Crystal; Symmetry; Case; experiment; Functional; Remark; Result
Sr4RuFe3O12; P4/mmm; neutral Sr vacancy, 40-atom cell, from the pure elements; -; HSE06; doubtful: it includes the strain energy of another functional's geometry; defect formation energy 8.90 eV
α-RuP4; -; -; density 4.86 g/cm³ (r (CdP4 type), 298 K, X-ray density); HSE06; -; "a-axis length 4.674 Å; lattice parameter b 4.663 Å; cell length c 7.096 Å; ρ 4.895 g cm⁻³; ⟨d_NN⟩ 2.206 Å; conventional unit cell angle β 99.35 °"
Hf2IrPd; -; (001) film, about 9 Å thick (on the ordered crystal's own axes), with Ni for the outermost Ir; -; r2SCAN; -; near-Fermi-level density of states (DOS, window half-width ≈ 0.2 eV) 0.802 states/eV per atom
BaMgPt2Zn; I-4m2; neutral zinc vacancy (V_Zn), 25-site supercell, all Δμ = 0 relative to the elemental phases; -; r2SCAN+SOC; doubtful: it includes the strain energy of another functional's geometry; defect formation energy 1.56 eV
Ca2MgPd3As4; P-4m2; -; -; PBEsol; -; near-Fermi-level density of states (DOS, window half-width ≈ 0.4 eV) 0.363 states/eV per atom
Mg2Zn6S7Se; Cm; -; -; r2SCAN; -; "a-axis length 26.26 Å; lattice parameter b 3.879 Å; cell length c 6.728 Å"
Ba3Au; Cmcm; (110) surface, 8.4 Å film; -; PET-OMAD-S (machine-learned potential); -; specific surface energy 0.35 J m-2
PtAsN; P213; -; -; PBEsol; -; "directional harmonic mean hole mass ⟨1/m_h*⟩⁻¹ 0.402 m₀; ΔE_mix vs. Pa-3 PtN2 and Pa-3 PtAs2 139.3 meV atom⁻¹"